Computed values

We ran r2SCAN on BaAg2ZnF8 (space group P-1) and found that its isochoric specific heat at 298 K is 0.469 J/(g K).

When B7Co3IO13 (space group R3c, rhombohedral) is calculated with r2SCAN+U, the isochoric specific heat at 298 K is 0.556 J/(g K).